- SiMe3(NMe2) adsorbed on bare Ag(111), coverage 0.87 per nm², intact: r²SCAN+rVV10 shortest bond from adsorbate N to surface Ag 2.71 Å, largest change in Si-N bond length on adsorption 0.045 Å, largest change in C-N bond length on adsorption 0.019 Å